K2S2O6 [P321] / DFT-r2SCAN / calculated density: 2.29 g/cc / energy above the lowest-energy combination of other phases: 26 meV/atom / cohesive energy: 4.22 eV/atom; vs lab value: density = 2.278 g/cm³ (trigonal)
NpTi2O6 [C2/m] / r2SCAN+U / bulk modulus K: 164 GPa
CuPt-ordered GaAlAs2 [R3m], (11-20) surface / r2SCAN+rVV10 / γ_surf: 0.92 J m⁻²
La4Ni3Ir [Pmm2] / DFT (LDA) / formation enthalpy: -0.39 eV/atom
MoPt2 [Immm], point defect V_Pt[0] / r2SCAN with the RPA's correction / Pt vacancy formation energy with RPA correction: 2.60 eV
Al2SbP [P-4m2] / DFT-r2SCAN / net magnetization: 0.00 μB per atom
Mg2Ni3Si-type Sm2Rh3Ga / DFT-r2SCAN / formation enthalpy: -0.88 eV/atom
GdAl2Si2 [P-3m1], (10-13) surface / DFT-r2SCAN / γ_surf: 0.91 J m⁻²
CuAu-ordered Ga2AsP [P-4m2], point defect Cd_i / the study of a defect in DD-RSH-CAM (with r2SCAN's lattice and size correction) / donor level below the CBM (DD-RSH-CAM): 0.31 eV / deepest defect level from the nearest band edge (DD-RSH-CAM): 0.66 eV
MnFe2B4 [Immm] / DFT-r2SCAN / formation enthalpy: -0.27 eV/atom
HfTe [P4/nmm] / DFT-r2SCAN / formation enthalpy: -0.78 eV/atom
Ca3Ni14Si [Cmmm] / DFT-r2SCAN / calculated density: 6.70 g/cc / energy above the lowest-energy combination of other phases: 8 meV/atom / cohesive energy: 4.40 eV/atom / D(E_F): 0.77 per eV per atom
layered hexagonal MgMoN2 / DFT-HSE06 / K_HSE06: 276 GPa / elastic shear modulus μ at the HSE06 level: 210 GPa / E (HSE06): 503 GPa
Zn3SeS2 [Cc] / DFT-r2SCAN / calculated density: 4.56 g/cc / energy above the lowest-energy combination of other phases: 6 meV/atom / cohesive energy: 3.07 eV/atom
Mn4Fe3Al [Cm] / DFT-r2SCAN / net magnetization: 1.80 μB per atom
Ag2CdSn3Se8 [R-3m] / r2SCAN+rVV10 / modulus of rigidity: 16.9 GPa / E-modulus: 46.4 GPa